Computed values

compound; symmetry; system; functional; net spin moment [μB per atom]
TiV2NbO8; #12; +0.8% biaxial strain in the (010) plane; PBEsol; 0.25